First-principles data

According to PBEsol+DMFT, TaCr<sub>2</sub>C<sub>2</sub>N (Amm2, #38) has a largest screened d-shell local moment in the paramagnetic phase of 0.129 Bohr magnetons, a maximum instantaneous local moment of a d shell of 1.861 Bohr magnetons and a m*/m<sub>band</sub> of 1.194.
According to PET-MAD-S 1.6 (machine-learned potential), Ti<sub>6</sub>Ga<sub>2</sub>C (P4/mmm, #123) (remark: without LO-TO splitting) has an ω<sub>max</sub>(Γ) of 716 cm-1.
At the DFT (r2SCAN) level, BaBiO<sub>2</sub>I (I4mm, #107) (shear strain of +2.25% between the [100] and [001] directions) shows a strain energy E<sub>s</sub> of 0.533 meV per atom and a shear stress of 0.307 GPa.
At the BEEF-vdW level, B<sub>5</sub>N<sub>2</sub>P<sub>2</sub>As (Cm, #8) shows an electron effective mass of 0.36 m₀.
At the SCAN+rVV10 level, FrAt (Pm-3m, #221) shows a volume of 52.1 A^3/atom.
According to hybrid DFT (HSE06), Zr<sub>3</sub>SiS (Cmcm, #63) has a formation enthalpy of -1.21 eV per atom.
According to DFT (PBEsol), ordered Mg<sub>0.4</sub>Cd<sub>0.4</sub>Zn<sub>0.2</sub>S (Cm, #8) has a volume of 22.6 A^3/atom.
According to optB86b-vdW, Y<sub>2</sub>NiZnC (P4/mmm, #123) has a formation enthalpy of -0.39 eV per atom.
At the DFT (r2SCAN) level, AcLuS<sub>3</sub> (Cmcm, #63) shows a min. optical phonon freq. at Γ (imag. as negative) of 53.63 cm-1.
At the SCAN level, AgScS<sub>2</sub> (P3m1, #156) shows a calculated E<sub>g</sub>^dir of 2.284 eV.
According to PET-OMat-S (machine-learned potential), Ru2CuAl3 (Amm2) (remark: doubtful: it relaxed to a cell whose proportions differ from the given one's by over 8%; without LO-TO splitting) has an ω<sub>max</sub>(Γ) of 432 cm-1.
According to DFT (r2SCAN), ordered Mg<sub>0.2</sub>Cd<sub>0.2</sub>Zn<sub>0.6</sub>S (R3m, #160) (+2% uniaxial deformation along [1-100]) has a strain energy E<sub>s</sub> of 1.971 meV per atom and a uniaxial stress σ (positive in tension) of 1.496 GPa.
According to DFT (r2SCAN), TiAu (P4/mmm, #123) has a bulk resistivity × MFP, basal plane of 5.070 10⁻¹⁶ Ω m² and an out-of-plane (c-axis) ρλ product of 7.837 10⁻¹⁶ Ω m².
At the SevenNet-l3i5 (machine-learned potential) level, InLuZn (P-62m, #189) (fixed MgLuZn cell) shows a min. optical phonon freq. at Γ (imag. as negative) of 55.45 cm-1.
At the GW (G0W0@HSE06) level, In<sub>2</sub>GaN<sub>3</sub> (P-3m1, #164) shows a calculated E<sub>g</sub>^dir of 1.730 eV.
At the PET-MAD-S 1.6+D3(BJ) (machine-learned potential) level, FrCdCl<sub>3</sub> (Pm-3m, #221) shows a volume of 28.7 A^3/atom.